Computed values

According to HSE06+D3(BJ), SnMo₃S₂Se₆ [P3m1, #156] has a theoretical band gap of 0.00 eV. At the PBEsol level, GaBAs₂ [P4̄m2, #115] shows a theoretical band gap of 0.33 eV. At the LDA level, CsOsF₆ [R3̄m, #166] ([11̄00]–[112̄0] shear strain: +3.6%) shows a theoretical band gap of 0.89 eV. At the TPSSh level, Ba₂CN₂Cl₂ [C2/m, #12] shows a theoretical band gap of 5.09 eV. According to LDA, ordered Ga₁.₅Al₀.₅PN [Cmm2, #35] has a theoretical band gap of 0.00 eV. According to HSE06, Rb₂SrMgBi₂ [P4̄m2, #115] has a theoretical band gap of 0.96 eV. According to LDA, Ti3Cr2 [R-3m] (on the lattice of Ti3Mo2) has a theoretical band gap of 0.00 eV. At the Hartree-Fock level, TiIrZnAl [F4̄3m, #216] (uniaxial [111] strain of -3%) shows a theoretical band gap of 5.25 eV. At the r2SCAN level, CaMg₂P₂O₈ [R3̄, #148] shows a theoretical band gap of 6.32 eV. According to BEEF-vdW, Ge₄S₇O [Cm, #8] has a theoretical band gap of 0.60 eV. According to HSE06, Rb₂Na₂ZrS₃Se [P1, #1] has a theoretical band gap of 3.80 eV. According to HSE06, ordered HgIn₀.₅Al₀.₅I₂ [P1, #1] (+0.75% isotropic strain within the (001) plane) has a theoretical band gap of 2.58 eV.